DFT results

Within revPBE+D3(BJ), ZnCdMg₂O₄ in Pm, #6 ((001) biaxial strain, ε = +0.8%) is found to have a directionally averaged hole effective mass (harmonic mean) of 0.884 m_0.

Within mBJ, PbAg₂GeO₄ in Ama2, #40 is found to have a directionally averaged hole effective mass (harmonic mean) of 2.488 m_0.

MoW₃S₈ in Imm2, #44 was studied in DFT (PBE), where its directionally averaged hole effective mass (harmonic mean) equals 0.644 m_0.

LiHTa₂O₆ in R3, #146 was studied in vdW-DF, where its directionally averaged hole effective mass (harmonic mean) equals 2.432 m_0.